Simulation summary

- CaMn5I12 [C2/m]: r2SCAN+U+rVV10 modulus of rigidity (G) 10 GPa, modulus of elasticity in tension 25 GPa
- CaSiO3 [P21/c]: r2SCAN+rVV10 modulus of rigidity (G) 49 GPa, modulus of elasticity in tension 128 GPa
- Li5GaGe2O8 [Pc]: r²SCAN modulus of rigidity (G) 46 GPa, modulus of elasticity in tension 117 GPa
- aluminium orthophosphate [P21]: r²SCAN modulus of rigidity (G) 20 GPa, modulus of elasticity in tension 44 GPa; vs expt.: AlPO4 (berlinite, P3121): shear modulus = 33 GPa (298 K, isotropic average, constant electric field)
- InBiTe [P-3m1]: r²SCAN modulus of rigidity (G) 10 GPa, modulus of elasticity in tension 26 GPa
- Sc5SeS4 [R-3m]: r²SCAN modulus of rigidity (G) 55 GPa, modulus of elasticity in tension 139 GPa
- CeNi2Cu2Al [Cmmm]: r²SCAN modulus of rigidity (G) 49 GPa, modulus of elasticity in tension 130 GPa
- Al11Ti5 [I-4m2]: r²SCAN modulus of rigidity (G) 87 GPa, modulus of elasticity in tension 210 GPa
- Ca3Rh2Bi3 [Cmcm]: r2SCAN+rVV10 modulus of rigidity (G) 30 GPa, modulus of elasticity in tension 78 GPa
- LaYO4 [Cm]: r²SCAN modulus of rigidity (G) 57 GPa, modulus of elasticity in tension 152 GPa
- Hf2Al [I4/mcm]: r2SCAN+rVV10 modulus of rigidity (G) 62 GPa, modulus of elasticity in tension 158 GPa
- InCoHf [Cmcm]: r²SCAN modulus of rigidity (G) 51 GPa, modulus of elasticity in tension 130 GPa
- YPd8 [I4/mmm]: r²SCAN modulus of rigidity (G) 48 GPa, modulus of elasticity in tension 130 GPa
- AuKO [I4/mmm]: r2SCAN+rVV10 modulus of rigidity (G) 17 GPa, modulus of elasticity in tension 44 GPa
- Ga4V2Sc [I4/mmm]: r²SCAN modulus of rigidity (G) 84 GPa, modulus of elasticity in tension 200 GPa
- Ga2GeS [I-42d]: r²SCAN modulus of rigidity (G) 38 GPa, modulus of elasticity in tension 96 GPa
- Zr15PbO32 [P1]: r²SCAN modulus of rigidity (G) 86 GPa, modulus of elasticity in tension 223 GPa
- In2TeSe4 [C2/m]: r2SCAN+rVV10 modulus of rigidity (G) 13 GPa, modulus of elasticity in tension 33 GPa
- EuMg2Ag [Cmcm]: r²SCAN modulus of rigidity (G) 21 GPa, modulus of elasticity in tension 53 GPa
- YCa2O3 [Immm]: r²SCAN modulus of rigidity (G) 88 GPa, modulus of elasticity in tension 217 GPa
- AgCdAlS3 [Cm]: r2SCAN+rVV10 modulus of rigidity (G) 17 GPa, modulus of elasticity in tension 47 GPa
- Ba3Sc2MoO9 [P-3m1]: r²SCAN modulus of rigidity (G) 89 GPa, modulus of elasticity in tension 220 GPa
- Sc3Ga2Ge3 [Cmcm]: r²SCAN modulus of rigidity (G) 50 GPa, modulus of elasticity in tension 126 GPa
- Nb2Mo2C3 [C2/m]: PBEsol modulus of rigidity (G) 135 GPa, modulus of elasticity in tension 339 GPa
- Sn2Te2Se [R-3m]: r2SCAN+rVV10 modulus of rigidity (G) 10 GPa, modulus of elasticity in tension 29 GPa
- FeCoLa2Sr2O8 [Amm2]: r²SCAN modulus of rigidity (G) 82 GPa, modulus of elasticity in tension 208 GPa
- wurtzite-stannite MgCu2SiSe4: r2SCAN+rVV10 modulus of rigidity (G) 25 GPa, modulus of elasticity in tension 67 GPa
- LaIrO3 [Pnma]: r²SCAN modulus of rigidity (G) 55 GPa, modulus of elasticity in tension 150 GPa
- Nb16Ba3O23 [Cmmm]: r²SCAN modulus of rigidity (G) 108 GPa, modulus of elasticity in tension 273 GPa
- BiDySe3 [Pnma]: r2SCAN+rVV10 modulus of rigidity (G) 27 GPa, modulus of elasticity in tension 69 GPa
- AlLu3O6 [Cmc21]: r²SCAN modulus of rigidity (G) 77 GPa, modulus of elasticity in tension 200 GPa
- Zr2CN [R-3m]: r2SCAN+rVV10 modulus of rigidity (G) 184 GPa, modulus of elasticity in tension 443 GPa